Compound  Case  Functional  Remark  Minimum E_seg with respect to an equivalent bulk CoSi2 site (negative if bound) [eV]
Si substituting for Co at the Σ11 (113)[1-10] symmetric tilt grain boundary in fluorite CoSi2  1.07 solute atoms per nm²  RPBE  not checked against measurements; the solute's site lies off the boundary plane  0.00